MgYSc4 (P4/mmm) by HSE03 => density of states within about 0.2 eV of the Fermi level 1.287 states/eV per atom
Ru3Ir3Co (R3m) by PBEsol => density of states within about 0.2 eV of the Fermi level 1.000 states/eV per atom, spin polarisation near the Fermi level -9.39 %, largest spin moment on one atom 1.518 μB
FrRbO4 (C2/m), (010) face, 4.3 Å thick layer by r2SCAN+D3(BJ)-ATM => density of states within about 0.2 eV of the Fermi level 1.906 states/eV per atom
Pd5AgZn4 (P4/mmm) by r2SCAN+rVV10 => density of states within about 0.2 eV of the Fermi level 0.227 states/eV per atom
Hf2NbVN4 (Cm), (010) surface, 7.8 Å film by r2SCAN+rVV10 => density of states within about 0.2 eV of the Fermi level 0.404 states/eV per atom
Co4Ni (Immm) by HSE06 => density of states within about 0.2 eV of the Fermi level 0.330 states/eV per atom, spin polarisation near the Fermi level -33.40 %, largest spin moment on one atom 2.064 μB
TaMoSi (Pnma), (100) surface, 10.2 Å film by PBEsol => density of states within about 0.2 eV of the Fermi level 0.746 states/eV per atom
CaCuSn (P-62m) by r²SCAN => density of states within about 0.2 eV of the Fermi level 0.400 states/eV per atom
Mg2LaAu4Zn (R-3m) by MS-PBEl => density of states within about 0.2 eV of the Fermi level 0.467 states/eV per atom
FrGaP (Immm) by r²SCAN => density of states within about 0.2 eV of the Fermi level 0.215 states/eV per atom
Ti2As, (001) film, roughly 14 Å in thickness, outermost Ti sites occupied by Nb by LDA => density of states within about 0.2 eV of the Fermi level 0.657 states/eV per atom
ScPtCu (I4mm), (110) face, 9.5 Å thick layer by r²SCAN => density of states within about 0.2 eV of the Fermi level 0.517 states/eV per atom
NbRh (P4/mmm), (101) face, 9.1 Å thick layer by TM => density of states within about 0.2 eV of the Fermi level 0.968 states/eV per atom
Sr2Mg6Sn3 (P-62m), (10-10) surface, 14.9 Å film by r²SCAN => density of states within about 0.2 eV of the Fermi level 0.281 states/eV per atom
Ca2Pd2Bi (C2/c), (100) surface, 14.6 Å film by r2SCAN+SOC => density of states within about 0.2 eV of the Fermi level 0.283 states/eV per atom
AgCu9 (C2/m), (010) face, 5.4 Å thick layer by PBEsol (remark: doubtful) => density of states within about 0.2 eV of the Fermi level 0.363 states/eV per atom